Computed values

We ran r2SCAN shifted to the HSE06 gap on Sm3CoAlS7 (P63) (remark: 4f levels left out) and found that its onset of direct absorption at 10 per μm is 3.46 eV.
When RbKPtC₂ (P3m1) is calculated with r2SCAN shifted to the HSE06 gap + spin-orbit coupling, the onset of direct absorption at 10 per μm is 1.86 eV and the direct absorption at 589 nm is 18 per μm.
We ran r2SCAN+rVV10 shifted to the HSE06 gap on C₁₆H₁₆CdN₆O₈ (P1̄) and found that its onset of direct absorption at 10 per μm is 5.13 eV.
We ran r2SCAN shifted to the HSE06 gap on AgMgGe₂O₆ (C2/c) and found that its onset of direct absorption at 10 per μm is 2.32 eV.
When Ba₃ZnIrO₆ (C2/c) is calculated with r2SCAN shifted to the HSE06 gap, the onset of direct absorption at 10 per μm is 2.00 eV and the direct absorption at 589 nm is 18 per μm.
When NaLi₂PbF₈ (P2/m) is calculated with r2SCAN shifted to the HSE06 gap, the onset of direct absorption at 10 per μm is 4.16 eV and the efficiency of an ideal solar cell 0.5 μm thick by direct absorption is 0.7 %.
When US₄Cl (P1̄) is calculated with r2SCAN+rVV10 shifted to the HSE06 gap, the onset of direct absorption at 10 per μm is 2.00 eV.
We ran r2SCAN+U shifted to the HSE06 gap on BaCuCoF₆ (C2) and found that its onset of direct absorption at 10 per μm is 3.82 eV.
We ran r2SCAN+U+rVV10 shifted to the HSE06 gap on TiOF (Pmmn) and found that its onset of direct absorption at 10 per μm is 5.62 eV.
When Rb₂PdBi₂ (Cmcm) is calculated with r2SCAN+rVV10 shifted to the HSE06 gap, the onset of direct absorption at 10 per μm is 1.29 eV.
We ran r2SCAN shifted to the HSE06 gap on Ag₂IrF₇ (C2/c) and found that its onset of direct absorption at 10 per μm is 3.15 eV.
We ran r2SCAN shifted to the HSE06 gap on KCdBe2F8 (C2/m) and found that its onset of direct absorption at 10 per μm is 3.59 eV.
When Mn₁₃Cr₃O₃₂ (C2/m) is calculated with r2SCAN+U shifted to the HSE06 gap, the onset of direct absorption at 10 per μm is 2.85 eV.
We ran r2SCAN+rVV10 shifted to the HSE06 gap on FrNpSe₂ (P6₃/mmc) and found that its onset of direct absorption at 10 per μm is 2.09 eV.
When Li2SrHgF8 (P-1) is calculated with r2SCAN shifted to the HSE06 gap, the onset of direct absorption at 10 per μm is 1.95 eV and the direct absorption at 589 nm is 27 per μm.
When ZnIrF₆ (R3̄) is calculated with r2SCAN shifted to the HSE06 gap, the onset of direct absorption at 10 per μm is 4.99 eV.